Calculated properties

At the DFT (r2SCAN) level, a Ga atom (bonded to 4 O; 3.85 Å from the defect) at an O vacancy (charge 0; the missing O was bonded to 4 Ga; nearest metals Ga at 2.0 Å, Ga at 2.1 Å, Ga at 2.3 Å, Ga at 2.3 Å and Ga at 3.1 Å) in amorphous Ga2O3 (remark: such values missed their lab check; a learned potential made the glass) shows a ⁷¹Ga quadrupole coupling constant (C_Q) of 18.8 MHz and an electric-field-gradient (EFG) asymmetry η of 0.39.
According to LAK on r2SCAN geometries, an In atom (bonded to 5 O; to 6 O without the defect; 2.34 Å from the defect) at an O vacancy (charge 0; the missing O was bonded to 3 In and 1 Zn; nearest metals Zn at 1.9 Å, In at 1.9 Å, In at 2.1 Å, In at 2.3 Å and Ga at 3.3 Å) in amorphous In-Ga-Zn oxide (In:Ga:Zn = 2:1:3) (remark: such values missed their lab check, which had only other elements; a learned potential made the glass; the sign means little, as η is near 1) has a quadrupole coupling constant C_Q of ¹¹⁵In of -117 MHz.
According to RPBE on rescaled r2SCAN geometries, an extra O atom in amorphous Ru80P20 (mean over cells, without zero-point energy) (remark: not checked against measurements; for H in metallic glasses such barriers are mostly above the measured ones; a learned potential made the glass) has an activation energy of permeability (per atom, from triplet-state O2 gas) of 1.13 eV.
At the PW6B95-D3(BJ)//ωB97X-D3(BJ) level, the gas-phase protolysis Al(CH3)ClF + HF → AlClF2 + CH4 shows a reaction enthalpy ΔHr (298 K) of -163.5 kJ/mol.
According to harmonic transition-state theory on optB88-vdW//rev-vdW-DF2, the elementary step BH2OC(CH3)(CHC(CH3)(O))* → BHOC(CH3)(CHC(CH3)(O))* + H* over the Ir(211) slab (remark: the same calculation in rev-vdW-DF2 missed its lab check on barriers; a bond is so stretched that an adsorbate may be little more than its pieces; a lower, chelated state may have been missed; the path may not begin at the reactant's pose; no saddle, as the path falls straight to the products) has a log10 of the forward rate coefficient in s⁻¹ at 200 °C of 11.1, a log10 of the forward rate coefficient in s⁻¹ at 300 °C of 11.4 and a log10 of the forward rate coefficient in s⁻¹ at 400 °C of 11.6.
According to harmonic transition-state theory on optB88-vdW//rev-vdW-DF2, the reaction W(C6H6)* + O* → W* + cyclo[CH(O)CHCHCHCHCH]* on the tungsten (110) surface (remark: the same calculation in rev-vdW-DF2 missed its lab check on barriers; an adsorbate's ring lies on the surface, and has nearly left its metal; the barrier may be far too high, as the path may not begin at the reactant's lowest pose; only an estimate, as no saddle converged) has a log10(kf/s⁻¹) at 200 °C, per site at unit coverages of -12.8, a log10(kf/s⁻¹) at 300 °C, per site at unit coverages of -8.3 and a log10(kf/s⁻¹) at 400 °C, per site at unit coverages of -5.2.
At the PBE0-D3(BJ)/SMD//B3LYP-D4 level, aqueous-phase scission of the silicon–germanium bond in SiH2(GeH3)-GeH3 (a molecular model for SiGe) by the HF2⁻ ion (6 further explicit waters, etchant at 1 mol/L, associative path) (remark: this method missed its lab check; in ωB97M-V/SMD it lies below a neighboring minimum, so is no barrier from that side) shows a Gibbs free energy of the fourth transition state (H transfer) relative to the separated reactants at 25 °C of 75.2 kJ/mol.
According to RPBE ΔSCF on r2SCAN+rVV10 geometries, a surface Al atom (bonded to 5 Al, and to C of the adsorbate; 0.4 Å above the adsorbate-free surface's top heavy atom) beside reacted Mo(CO)6 (split into C6MoO5 (on Al) and O (on Al)) on adsorbate-free Al(111) (coverage 0.91 per nm²) (remark: its lab check passed, but had no case like this; other products may be lower) has a BE(Al 2p3/2) relative to the Fermi edge with single-line experimental calibration of 72.61 eV and an Al 2p3/2 chemical shift referenced to the substrate's own Al 2p3/2 line of -0.04 eV.